Simulation summary

Calculations on the band of the Ga-N stretch of N bonded to two C and Ga (mixed with the motion of the slab's own bonds; skeletal bend at N bonded to two C and Ga; the lower in wavenumber of 2 such; one mode per cell) at the reacting site after the step SiMe3(NMe2) → SiMe3* + NMe2* on clean GaAs(110) (1.4 nm² cell) with r2SCAN+rVV10 (remark: not checked against measurements; the product may have lower forms) yield an infrared intensity I⊥ (per cell, field perpendicular to the surface plane) of 1.0 km/mol.
With r2SCAN+rVV10, we obtain for a free-standing (110) film of 4 cation layers cut from α-PbO2-type (Pbcn) SnO2 (indexed on a 4.7 × 5.7 × 5.2 Å cell, with 2 HF taken up on each face per 39 Å² cell) (remark: the same calculation in HSE06 missed its lab check; sensitive to the arrangement of H; the k-mesh can miss a band edge) an E_vac − E_VBM(bulk) averaged over both surfaces of 8.93 eV.
Calculations on the reaction Si-O + CH3OH → Si-OCH3 + H-O of one molecule with one Si-O bond in amorphous SiOCN (hydrogen content 11 at.%, cell composition Si40O40N18C10H14) (at one 1.63 Å bond picked for a low transition state, with the attacked Si bonded to 4 O, and the leaving O to 2 Si at an angle of 144° to the bond) with r2SCAN+rVV10 (remark: not checked against measurements; the glass is a bond-switching model) yield an insertion energy of the intact molecule from the gas phase to a site beside the bond in the empty glass of -0.81 eV.
Calculations on H loss from SiH4* to give SiH3* and H* on the Si-terminated (111) facet of NiSi2 already carrying 13.0 Ni adatoms per nm² (1.15 nm² cell) with r2SCAN+rVV10//rev-vdW-DF2 (remark: not checked against measurements) yield a surface reaction energy ΔE, each adsorbate in its own cell of -0.64 eV.
Calculations on yttrium diffusion via vacancies in TiC (space group Fm-3m, cubic) (on Ti's site, paired with a vacancy of Ti) with r²SCAN (remark: not checked against measurements; an upper bound; a lower path may be missing; activation energies built on it missed their lab check) yield an activation energy for migration in three dimensions of 5.52 eV and an E_saddle,max (solute hops) − E_min (solute–vacancy pair) of 5.44 eV.
With HISS + transition-state theory with a kT/h prefactor, we obtain for a Ga dangling bond (backed by three N) near the interface of HfO2 on GaN(0001) (0.7 Å into the GaN from interface 1, the Ga face, (0001), of GaN against HfO2, total charge 0, reaction: Ga-H + HF → Ga-F + H2) (remark: one path at one site in one model; not checked against measurements) a log10 of the ZPE-corrected forward rate constant in s⁻¹ at 125 °C of 4.8, a log10 of the ZPE-corrected forward rate constant in s⁻¹ at 400 °C of 8.3, a decadic logarithm of the ZPVE-corrected rate constant of the reverse reaction in s⁻¹ at 125 °C of -2.6 and a decadic logarithm of the ZPVE-corrected rate constant of the reverse reaction in s⁻¹ at 400 °C of 3.9.
Calculations on (Mg, Ge)-codoped w-AlN with Mg on 8.33% and Ge on 8.33% of cation sites (stress-free, one quasi-random Al40Mg4Ge4N48 cell, uniform polarization reversal through the layered hexagonal structure) with r²SCAN (remark: not checked against measurements) yield a polarization switching barrier of 237.4 meV per formula unit, an energy difference between the reversed and initial states at fixed dopant positions of 2.2 meV per formula unit and a half the switched polarization along c of 133.8 μC/cm2.
Calculations on the F(O)–La(Zr) complex in monoclinic ZrO2 (charge 0, on the O site with 3 Zr at 2.05 to 2.16 Å) with r²SCAN yield a ⟨q_Bader⟩ over 2 O atoms at 3.7 Å from the defect centre of -1.33 e, a Bader atomic charge at a single O site (distance to defect centre: 3.8 Å) of -1.35 e, a Bader atomic charge at a single O site (distance to defect centre: 4.7 Å) of -1.35 e, a Bader atomic charge at a single O site (distance to defect centre: 4.9 Å) of -1.35 e and a Bader atomic charge at a single O site (distance to defect centre: 5.4 Å) of -1.30 e.